formula; system; theory; remark; result
an isolated pair of neutral Ga and Mo atoms; lowest electronic state found, head-on collision, by centre-of-mass energy; scalar-relativistic PBE0; not checked against measurements; "distance of closest approach (at 1000 eV) 0.613 Å; distance of closest approach (at 3000 eV) 0.4369 Å"
the reaction Al(N(CH3)2)(CH3)2* → Al(CH3)2* + N(CH3)2* on Al-terminated Al3Ti(110); -; RPBE//rev-vdW-DF2; this method puts whole depositions too far uphill; reaction energy (each species adsorbed separately) -0.11 eV
Si₀.₅Ge₀.₅(100)-(2×1):H surface with one H bonded to each dimer atom; recoil ejection of GeH from the surface, kick along the outward normal to the group GeH as a whole, which has 2 Ge-Ge and 1 Ge-Si bonds to the surface and whose Ge lies 1.45 Å below the highest atom, 1.22 nm² cell at 0 K, one trajectory after a recoil of 8.735 eV; r²SCAN molecular dynamics; -; "gain in potential energy (at 10.65 fs) 0.80 eV; gain in potential energy (at 22.46 fs) 2.49 eV; gain in potential energy (at 36.44 fs) 4.23 eV; gain in potential energy (at 52.53 fs) 4.46 eV; gain in potential energy (at 72.01 fs) 5.12 eV; gain in potential energy (at 93.03 fs) 5.39 eV"
InGaZnO4 (R3m) with Se on 6.25% of the O sites (3.1×10²¹ cm⁻³); crystal with Ga and Zn in separate layers, periodic array of neutral dopants, site beside 1 Ga and 3 Zn, at the undoped r2SCAN lattice, site symmetry 3m, no spin-orbit coupling; LAK on r²SCAN geometries; "not checked against measurements; another form is close in energy, and other methods may prefer it"; "band velocity relative to the undoped band's (corrected for the array's band folding, conduction band, at the level that one electron per dopant would reach) 0.99; spectral weight kept by the unfolded band (conduction band, at the level that one electron per dopant would reach) 86 %; share of the band on Se (conduction band, at the level that one electron per dopant would reach) 2.5 %; share of the band on the replaced atom before doping (conduction band, at the level that one electron per dopant would reach) 2.6 %"